DFT results

Task: estimate the r2SCAN+SOC result for ScZr2Ag3Al3 (Amm2).
Answer: density of states within about 0.2 eV of the Fermi level 0.487 states/eV per atom

Q: What does DFT-HSE06 give for BaCaP (P4/nmm)?
A: The density of states within about 0.2 eV of the Fermi level is 0.888 states/eV per atom.

Task: estimate the DFT-r2SCAN result for Ni2In3Bi (Fmm2).
Answer: density of states within about 0.2 eV of the Fermi level 0.482 states/eV per atom

Task: estimate the rev-vdW-DF2 result for Al2B2N3As (P3m1).
Answer: density of states within about 0.2 eV of the Fermi level 0.137 states/eV per atom